First-principles data

Calculations on the reaction HCOOH* → HCO* + OH* on Ru(0001) precovered with 1.9 (Cp) per nm² (1.59 nm² cell) with harmonic transition-state theory on optB88-vdW//rev-vdW-DF2 (remark: the same calculation in rev-vdW-DF2 missed its lab check on clean surfaces' barriers; any barrier to entering the layer is left out; may be too fast, as any rise to the separated fragments isn't counted; a reactant or product has no intact minimum) yield a log10 of the reactive sticking probability at 300 °C, assuming no blocking by the layer of 0.0.
Calculations on the reaction Ir(EtCp)(cod)* → Ir(cyclo[CCH2CH2CHCHCH2CH2CH])(EtCp)* + H* on Ir(111) precovered with 5.6 NH per nm² (1.61 nm² cell, cod: 1,5-cyclooctadiene) with harmonic transition-state theory on RPBE//rev-vdW-DF2 (remark: the layer has a lower arrangement that the search missed; the layer rearranges into a higher form than its reference, and a lower one may exist; the search may have missed a lower arrangement of the layer; any barrier to entering the layer is left out; may be too fast, as any rise to the separated fragments isn't counted) yield a log10 of the reactive sticking probability at 300 °C, assuming no blocking by the layer of -25.9.
Calculations on the reaction Mo(CH2CHCH2)Cp(CO)2* → Mo(CH2CHCH2)(CO)2* + (Cp)* on Mo(110) precovered with 1.7 (Cp) per nm² (1.75 nm² cell) with harmonic transition-state theory on r2SCAN+rVV10//rev-vdW-DF2 (remark: the same calculation in rev-vdW-DF2 missed its lab check on clean surfaces' barriers; a lower path may have been missed; only an estimate, as no saddle converged; may be too fast, as any rise to the separated fragments isn't counted; DFT didn't follow the whole path) yield a log10 of the reactive sticking probability at 300 °C, assuming no blocking by the layer of 0.0.
Calculations on the reaction HCl* → Cl* + H* on Al-terminated θ-CuAl2(001) precovered with 5.5 Cl per nm² (1.46 nm² cell) with harmonic transition-state theory on r2SCAN+rVV10//rev-vdW-DF2 (remark: the same calculation in rev-vdW-DF2 missed its lab check on clean surfaces' barriers; any barrier to entering the layer is left out) yield a log10 of the reactive sticking probability at 300 °C, assuming no blocking by the layer of -4.1.
With harmonic transition-state theory on r2SCAN+rVV10//rev-vdW-DF2, we obtain for Si$_2$H$_6$* dissociation into SiH$_3$SiH$_2$* + H* on the Rh(111) surface at an acac coverage of 1.9 nm⁻² (1.57 nm² cell, acac: acetylacetonate) (remark: the same calculation in rev-vdW-DF2 missed its lab check on clean surfaces' barriers; any barrier to entering the layer is left out; the saddle is mainly another motion than the bond's breaking; the slab's lower magnetic state isn't used) a log10 of the reactive sticking probability at 300 °C, assuming no blocking by the layer of -4.8.
Calculations on SiF$_3$CH$_3$* dissociation to SiF$_2$CH$_3$* + F* over F-precovered (14.5 nm⁻²), Si-terminated tetragonal MoSi$_2$(112) (1.24 nm² cell) with harmonic transition-state theory on optB88-vdW//rev-vdW-DF2 (remark: the same calculation in rev-vdW-DF2 missed its lab check on clean surfaces' barriers; the layer has a lower arrangement that the search missed; the surface itself rearranges; counts from the reactant's rearranged layer; the top may be too high, as its layer is in a higher form than the reactant's; may include a further rebuilding of the surface) yield a log10 of the reactive sticking probability at 300 °C, assuming no blocking by the layer of -20.7.